Formula  Space group  Case  Theory  Remark  Result
Zr₆Cr₃IrPt₂  Cmmm, No. 65  -  DFT (PBEsol)  doubtful: it relaxed to a cell whose proportions differ from the given one's by over 8%  enthalpy of formation -0.4 eV/atom
ruthenium diselenide  C2/m, No. 12  +1.2% shear strain between [001] and [010]  r2SCAN+D3(BJ)  -  calculated minimum direct band gap 0.319 eV
Be₂ZnSe₂Te  I-4m2, No. 119  -  DFT (PBEsol)  without LO-TO splitting  highest optical phonon frequency at Γ 543 cm^-1
HfCu₂Zn  P4/mmm, No. 123  -  HSEsol+SOC  -  calculated band gap 0.0 eV
MoNiAl  P-6m2, No. 187  -  HSE06 hybrid DFT  doubtful  bulk modulus 164 GPa
Sb₂SSe₂  C2/m, No. 12  -  DFT-LDA  -  frequency of the highest optical mode at Γ in the computed cell 254.5 cm^-1
LaHfPd₂  P4/mmm, No. 123  -  DFT (PBEsol)  -  V/N 21 Å³/atom
TaFe₃Ni₂  Fmm2, No. 42  -  BEEF-vdW  -  total magnetic moment per atom 1.2 μB/atom
Zr₂VW  R-3m, No. 166  -  DFT-LDA  doubtful: it includes the strain energy of another functional's geometry  enthalpy of formation 0.2 eV/atom
K₂Sn₂Se₅S  P1, No. 1  -  r2SCAN+D3(BJ)  -  enthalpy of formation -0.8 eV/atom
Pb2CdS2Se  P-3m1  -  PET-OMAD-S (machine-learned potential)  without LO-TO splitting  highest optical phonon frequency at Γ 225 cm^-1
V₃Mo₅  P4/mmm, No. 123  -  DFT (PBEsol)  -  mean density of states in a window of roughly ±0.2 eV centred on E_F 0.573 states/eV per atom; modulus of rigidity (Hill average) 103.9 GPa; Young's modulus (Voigt–Reuss–Hill average) 274.3 GPa; elastic stiffness constant C11 457.5 GPa; elastic stiffness constant C12 147.3 GPa; elastic stiffness constant C13 154.5 GPa